First-principles data

Within DD-RSH-CAM, C_i in CuAu-ordered GaAlAs2 (chemically ordered alloy) is found to have a distance from the C atom to its nearest neighbour, As (charge +1) of 1.79 Å, a distance from the C atom to its nearest neighbour, As (charge 0) of 1.85 Å, a distance from the C atom to its nearest neighbour, As (charge -1) of 1.95 Å and a distance from the C atom to its nearest neighbour, Ga (charge -2) of 1.95 Å.